Relaxed structures from a DFT study of a regular Ga-O bond near the interface of amorphous SiO2 on β-Ga2O3(-201)

They can include metastable forms and reference structures, such as a clean host or a free molecule. Learned potentials proposed many of the starting structures, and made any amorphous part.

A reaction's end (ClGa60HO156Si33), relaxed in HSE06:
251
Lattice="10.5862 0 0 0.3246 10.5813 0 0 0 27.0751" pbc="T T T"
Ga 4.118 6.839 0.3
Ga 8.008 0.599 0.371
Ga 10.274 2.901 0.656
Ga 1.769 4.77 0.689
O 9.789 1.122 0.842
O 3.52 5.172 0.831
O 5.835 7.184 0.908
O 8.059 9.405 0.901
O 1.439 3.035 1.112
O 8.984 6.549 1.058
O 2.079 0.326 1.215
Ga 6.39 8.846 1.327
O 10.778 8.889 1.267
O 6.952 1.648 1.402
O 3.051 8.005 1.377
O 4.127 2.386 1.479
O 6.304 4.483 1.462
O 5.149 10.116 1.527
O 9.079 3.873 1.578
O 0.842 5.989 1.681
Ga 4.568 4.095 2.208
Ga 0.163 0.084 2.276
Ga 5.33 1.22 2.331
Ga 7.45 3.24 2.295
Ga 6.591 6.11 2.329
Ga 9.046 8.465 2.273
Ga 2.487 2.103 2.402
Ga 1.498 7.552 2.421
Ga 3.537 9.615 2.413
Ga 9.701 5.473 2.54
O 7.212 8.009 2.972
O 0.796 1.534 3.3
O 1.72 9.316 3.324
O 9.537 10.061 3.253
O 2.986 3.69 3.387
O 7.963 5.33 3.447
O 5.083 5.687 3.375
O 10.049 7.291 3.415
O 3.491 0.75 3.454
O 5.795 2.878 3.45
O 6.379 0.105 3.628
O 8.544 2.279 3.644
O 0.146 4.383 3.725
O 4.55 8.542 3.668
O 2.332 6.537 3.78
Ga 8.046 0.609 4.16
Ga 10.237 2.689 4.189
Ga 1.855 4.823 4.228
Ga 6.204 9.053 4.249
Ga 4.055 6.878 4.255
Ga 1.558 9.417 5.219
Ga 3.427 0.933 5.298
Ga 5.609 3.078 5.258
Ga 7.788 5.224 5.288
Ga 9.953 7.316 5.28
O 7.298 3.551 5.849
O 1.044 7.766 5.843
O 3.231 9.835 5.832
O 5.109 1.404 5.858
O 9.478 5.645 5.88
O 0.067 0.031 5.999
O 7.909 0.71 6.035
O 6.599 6.414 6.014
O 8.747 8.504 5.988
O 2.275 2.137 6.079
O 10.108 2.807 6.06
O 4.456 4.252 6.073
O 1.695 4.912 6.089
O 3.865 7.025 6.095
O 6.036 9.16 6.069
Ga 9.407 10.034 7.02
Ga 6.112 0.358 7.106
Ga 0.706 1.557 7.063
Ga 8.314 2.458 7.058
Ga 2.908 3.672 7.102
Ga 10.52 4.543 7.097
Ga 5.069 5.791 7.085
Ga 2.096 6.665 7.074
Ga 7.217 7.92 7.086
Ga 4.247 8.797 7.104
O 9.506 1.218 8.071
O 6.786 1.881 8.136
O 1.111 3.315 8.143
O 8.962 3.95 8.15
O 3.287 5.416 8.107
O 0.548 6.082 8.111
O 5.462 7.551 8.076
O 2.692 8.201 8.088
O 7.632 9.675 8.059
O 4.862 10.36 8.082
O 10.425 8.952 8.245
O 1.701 0.481 8.298
O 6.116 4.729 8.303
O 8.266 6.817 8.282
O 3.935 2.621 8.359
Ga 9.955 7.278 8.82
Ga 3.379 0.951 8.919
Ga 5.617 3.07 8.937
Ga 7.793 5.15 8.896
Ga 1.528 9.387 8.852
Ga 9.364 1.332 9.91
Ga 5.288 7.663 9.935
Ga 7.458 9.804 9.922
Ga 0.956 3.426 10.015
Ga 3.14 5.529 9.958
O 7.007 8.085 10.388
O 9.17 10.243 10.399
O 4.83 5.97 10.458
O 0.422 1.773 10.564
O 2.638 3.879 10.586
O 4.176 8.906 10.626
O 6 0.377 10.738
O 3.133 1.125 10.729
O 9.842 7.304 10.675
O 1.337 9.418 10.691
O 5.663 3.257 10.787
O 7.687 5.204 10.769
O 2.044 6.768 10.756
O 10.377 4.574 10.927
O 8.336 2.291 11.238
Ga 7.986 7.032 11.599
Ga 10.236 9.163 11.602
Ga 0.514 6.181 11.68
Ga 2.718 8.365 11.736
Ga 5.745 4.918 11.789
Ga 4.691 10.44 11.82
Ga 1.503 0.688 11.87
Ga 6.445 1.842 11.919
Ga 3.535 2.807 11.967
Ga 8.784 4.139 11.976
O 8.664 8.636 12.454
O 10.4 0.166 12.624
O 6.379 6.454 12.625
O 4.76 1.582 12.654
O 2.987 10.017 12.665
O 4.201 4.41 12.809
O 0.7 7.856 12.831
Ga 9.137 1.404 12.892
O 1.944 2.297 12.907
O 8.965 5.94 12.94
O 1.437 5.152 13.002
O 3.659 7.274 12.991
O 5.73 9.314 13.008
O 6.982 3.662 13.17
O 7.492 0.737 13.282
O 9.701 3.093 13.325
Ga 7.467 9.515 13.491
Ga 3.109 5.675 13.583
Ga 0.855 3.533 13.717
Ga 5.394 7.639 13.705
Si 8.384 6.568 14.402
H 3.821 0.449 14.525
Si 0.533 7.877 14.462
O 7.361 7.853 14.503
Si 6.972 3.846 14.824
O 9.745 7.224 15.029
O 0.839 9.373 14.957
O 7.769 5.246 15.147
O 1.636 6.856 15.061
Cl 4.804 0.622 15.335
O 0.757 4.185 15.425
O 4.794 7.307 15.39
O 7.635 2.536 15.544
O 5.477 3.963 15.486
O 9.245 0.394 15.647
O 3.155 5.177 15.642
Si 1.507 5.489 15.943
Si 0.474 10.438 16.109
O 1.135 1.144 16.289
Si 8.123 1.284 16.441
Si 4.171 4.099 16.413
O 3.15 2.861 16.471
Si 4.794 8.03 16.79
O 6.928 0.369 17.038
O 3.741 9.269 16.959
O 6.309 8.526 17.157
Si 2.076 2.009 17.317
O 0.947 5.906 17.373
O 0.513 9.569 17.456
O 8.96 1.782 17.718
O 4.529 4.541 17.933
O 4.244 7.077 17.998
Si 6.705 9.793 18.063
O 2.989 1.053 18.21
O 8.076 4.146 18.222
Si 3.742 10.104 18.35
O 1.241 2.921 18.364
O 9.149 6.416 18.715
Si 4.89 5.871 18.822
O 6.482 6.139 18.833
Si 10.768 6.26 18.755
Si 8.452 2.735 18.897
O 5.303 10.138 18.855
Si 0.957 9.212 18.967
Si 7.902 5.472 19.13
O 7.904 9.457 19.108
O 0.755 7.651 19.282
O 2.521 9.499 19.252
O 7.094 2.166 19.577
Si 0.604 3.45 19.761
O 0.548 5.061 19.753
O 10.476 10.069 19.841
O 9.694 2.853 19.916
O 4.322 5.843 20.337
Si 8.949 9.754 20.312
O 7.892 4.991 20.673
Si 6.949 1.548 21.076
O 1.401 3.069 21.086
O 8.078 0.417 21.161
O 5.489 0.899 21.298
O 9.092 8.519 21.348
O 3.333 10.29 21.743
Si 4.405 5.574 21.949
Si 7.307 4.348 22.043
O 7.343 2.732 22.093
Si 4.141 0.829 22.183
O 3.542 2.306 22.189
O 5.742 4.705 22.199
Si 2.341 3.346 22.362
O 3.038 4.801 22.367
O 0.899 8.791 22.539
Si 9.843 8.639 22.784
Si 2.174 9.783 22.821
O 4.537 6.873 22.911
O 8.279 4.911 23.193
O 1.196 0.591 23.289
O 9.3 9.988 23.513
O 9.358 7.327 23.599
O 4.555 0.526 23.713
O 1.476 3.098 23.735
O 3.069 9.194 24.024
Si 8.287 6.217 24.143
O 6.757 6.66 24.243
Si 0.934 1.716 24.392
Si 5.241 7.184 24.371
O 5.536 8.767 24.632
Si 4.41 9.892 24.646
O 9.944 1.595 24.742
Si 9.011 0.242 24.893
O 8.717 5.796 25.624
O 4.311 6.678 25.573
O 7.693 0.729 25.652
O 1.689 1.409 25.805
O 9.931 9.707 25.926
O 4.089 10.449 26.13
O 0.234 7.23 26.305
O 1.806 9.365 26.325
Si 2.266 0.154 26.664
O 10.718 4.636 26.714
Si 0.376 8.777 26.695
Si 9.797 6.04 26.775

A reaction's end (ClGa60HO156Si33), relaxed in HSE06:
251
Lattice="10.5862 0 0 0.3246 10.5813 0 0 0 27.0751" pbc="T T T"
Ga 4.104 6.849 0.289
Ga 7.993 0.623 0.362
Ga 10.256 2.93 0.657
Ga 1.755 4.79 0.696
O 9.771 1.152 0.84
O 3.503 5.192 0.84
O 5.816 7.207 0.899
O 8.041 9.43 0.889
O 1.419 3.057 1.12
O 8.972 6.589 1.062
O 2.069 0.349 1.201
Ga 6.372 8.87 1.315
O 10.773 8.915 1.262
O 6.932 1.674 1.389
O 3.034 8.022 1.362
O 4.104 2.411 1.474
O 6.282 4.511 1.457
O 5.129 10.139 1.514
O 9.058 3.908 1.569
O 0.819 6.016 1.674
Ga 4.549 4.117 2.21
Ga 0.142 0.107 2.27
Ga 5.309 1.244 2.318
Ga 7.429 3.267 2.283
Ga 6.567 6.137 2.326
Ga 9.028 8.481 2.257
Ga 2.467 2.125 2.403
Ga 1.482 7.575 2.414
Ga 3.516 9.637 2.4
Ga 9.679 5.502 2.546
O 7.189 8.035 2.962
O 9.513 10.082 3.239
O 0.774 1.553 3.299
O 1.701 9.338 3.314
O 3.467 0.771 3.445
O 5.771 2.905 3.439
O 2.966 3.71 3.395
O 7.939 5.359 3.442
O 5.064 5.711 3.378
O 10.025 7.316 3.412
O 6.354 0.13 3.612
O 8.522 2.305 3.63
O 10.713 4.406 3.72
O 4.527 8.564 3.657
O 2.31 6.558 3.774
Ga 8.021 0.633 4.142
Ga 10.212 2.713 4.184
Ga 1.833 4.847 4.235
Ga 6.181 9.078 4.238
Ga 4.031 6.904 4.253
Ga 5.569 3.111 5.245
Ga 1.526 9.437 5.207
Ga 3.393 0.959 5.288
Ga 7.753 5.255 5.282
Ga 9.917 7.341 5.276
O 5.074 1.436 5.841
O 7.259 3.582 5.833
O 1.007 7.792 5.834
O 3.197 9.862 5.818
O 9.444 5.67 5.871
O 0.034 0.052 5.984
O 7.875 0.737 6.015
O 6.562 6.442 6.008
O 8.707 8.53 5.975
O 2.24 2.165 6.069
O 10.072 2.835 6.053
O 4.416 4.281 6.07
O 1.655 4.945 6.097
O 3.828 7.053 6.093
O 6.005 9.188 6.055
Ga 0.673 1.58 7.045
Ga 8.275 2.492 7.037
Ga 9.368 10.058 6.998
Ga 6.076 0.386 7.084
Ga 2.868 3.7 7.101
Ga 10.473 4.582 7.109
Ga 5.03 5.822 7.079
Ga 2.045 6.697 7.081
Ga 7.178 7.951 7.08
Ga 4.202 8.824 7.096
O 9.472 1.235 8.039
O 7.595 9.711 8.049
O 4.82 10.392 8.049
O 6.748 1.916 8.109
O 1.07 3.342 8.139
O 8.908 3.985 8.138
O 3.248 5.447 8.11
O 0.487 6.131 8.119
O 5.425 7.58 8.068
O 2.635 8.239 8.069
O 1.656 0.511 8.297
O 6.068 4.764 8.306
O 8.226 6.846 8.274
O 10.366 8.99 8.252
O 3.892 2.645 8.354
Ga 3.345 0.968 8.911
Ga 5.577 3.094 8.918
Ga 7.744 5.189 8.901
Ga 9.894 7.326 8.854
Ga 1.474 9.418 8.851
Ga 9.331 1.352 9.857
Ga 5.253 7.712 9.925
Ga 7.389 9.861 9.909
Ga 0.93 3.444 10.009
Ga 3.112 5.553 9.96
O 6.984 8.122 10.368
O 4.789 6.027 10.493
O 4.074 8.95 10.51
O 9.093 10.293 10.451
O 5.901 0.463 10.636
O 0.372 1.797 10.575
O 2.606 3.905 10.594
O 3.076 1.155 10.717
O 1.974 6.793 10.709
O 9.745 7.383 10.725
O 1.233 9.436 10.688
O 5.607 3.313 10.771
O 10.337 4.641 10.844
O 7.621 5.275 10.778
O 8.333 2.41 11.091
Ga 2.647 8.399 11.64
Ga 0.458 6.218 11.651
Ga 7.892 7.128 11.681
Ga 10.126 9.192 11.68
Ga 5.716 4.953 11.808
Ga 4.619 10.477 11.781
Ga 1.463 0.69 11.866
Ga 6.375 1.909 11.853
Ga 8.764 4.182 11.877
Ga 3.49 2.82 11.984
O 8.549 8.691 12.649
O 5.749 9.17 12.648
O 2.942 10 12.616
O 10.37 0.187 12.656
Ga 9.146 1.492 12.712
O 4.717 1.589 12.654
O 6.347 6.474 12.695
O 4.158 4.436 12.823
O 0.63 7.842 12.84
O 1.895 2.305 12.894
O 8.934 5.934 12.932
O 3.552 7.287 12.922
O 7.493 0.88 13.011
O 1.369 5.154 12.957
O 6.935 3.647 13.154
O 9.668 3.154 13.255
Ga 3.027 5.689 13.547
Ga 7.286 9.769 13.474
Ga 5.238 7.691 13.584
Ga 0.817 3.541 13.7
Si 8.505 6.345 14.474
Si 0.569 7.8 14.47
O 7.438 7.593 14.744
Si 6.992 3.703 14.812
O 1.732 6.787 15.008
O 0.845 9.287 14.99
O 9.854 7.029 15.081
Cl 5.98 10.49 15.086
O 7.921 5.011 15.183
O 4.827 7.368 15.323
O 0.792 4.161 15.421
O 7.604 2.363 15.517
O 5.523 3.902 15.508
O 9.223 0.249 15.727
O 3.193 5.113 15.703
H 7.254 7.805 15.679
Si 1.561 5.447 15.957
Si 0.478 10.351 16.146
O 1.162 1.041 16.339
O 3.251 2.718 16.43
Si 4.209 4.014 16.423
Si 8.128 1.186 16.501
Si 4.834 8.036 16.752
O 3.838 9.309 16.944
O 6.391 8.44 17.175
Si 2.149 1.922 17.309
O 7.036 0.353 17.363
O 0.979 5.926 17.357
O 0.534 9.461 17.482
O 9.048 1.82 17.663
O 4.547 4.482 17.948
O 4.29 7.034 17.922
O 3.069 1.007 18.25
O 8.156 4.137 18.228
Si 6.754 9.678 18.178
O 1.337 2.891 18.328
Si 3.788 10.049 18.389
O 9.189 6.407 18.717
Si 4.918 5.84 18.792
O 6.515 6.091 18.808
Si 0.22 6.229 18.759
Si 8.537 2.718 18.88
O 5.328 9.973 18.941
Si 0.979 9.148 18.997
Si 7.946 5.454 19.134
O 7.91 9.241 19.224
O 0.804 7.592 19.343
O 2.548 9.441 19.252
O 7.183 2.169 19.578
Si 0.689 3.4 19.729
O 0.598 5.008 19.721
O 9.784 2.798 19.898
O 10.488 10.01 19.858
O 4.356 5.864 20.312
Si 8.973 9.676 20.365
O 7.945 4.987 20.678
O 1.508 3.027 21.045
Si 6.996 1.544 21.066
O 8.08 0.368 21.156
O 5.51 0.94 21.261
O 9.145 8.466 21.415
O 3.361 10.311 21.747
Si 4.441 5.581 21.927
Si 7.346 4.343 22.043
O 7.391 2.724 22.093
Si 4.193 0.829 22.191
O 5.778 4.705 22.169
O 3.594 2.304 22.285
O 3.073 4.803 22.336
Si 2.384 3.343 22.358
O 0.941 8.788 22.581
Si 9.891 8.623 22.843
Si 2.211 9.795 22.834
O 4.566 6.872 22.904
O 8.303 4.911 23.203
O 1.225 0.599 23.3
O 9.331 9.987 23.528
O 4.663 0.469 23.691
O 1.471 3.12 23.704
O 9.396 7.32 23.666
O 3.115 9.201 24.025
Si 8.302 6.21 24.166
O 6.769 6.65 24.237
Si 0.941 1.741 24.381
Si 5.251 7.165 24.381
O 9.95 1.617 24.722
O 5.549 8.737 24.707
Si 4.453 9.89 24.658
Si 9.021 0.266 24.893
O 7.696 0.757 25.639
O 4.307 6.637 25.565
O 8.702 5.791 25.654
O 1.69 1.447 25.799
O 9.932 9.743 25.943
O 4.094 10.495 26.114
O 0.225 7.257 26.304
O 1.808 9.394 26.306
Si 2.267 0.185 26.651
O 10.715 4.66 26.715
Si 0.38 8.803 26.694
Si 9.794 6.065 26.789
